First-principles data

Task: estimate the r²SCAN ΔSCF on r²SCAN+rVV10 geometries result for a Nb atom (in Cl3Nb; bonded to 3 Cl, and to 2 O of the surface) of the adsorbed product of the step O-H* + O-NbCl4* → (O)2NbCl3* + HCl (earlier: NbCl5 binds at O-H and loses Cl as HCl) on amorphous SiO2 with 4.1 OH groups/nm² (adsorbate coverage of 0.69 per nm²) (remark: not checked against measurements; one small patch, and a learned potential made the glass; the surface is metastable, as it has a lower form; the product may have lower forms; less sure for a transition metal in a compound).
Answer: Nb 3d5/2 initial-state shift vs. Nb bound to 5 Cl in NbCl5(g) -0.10 eV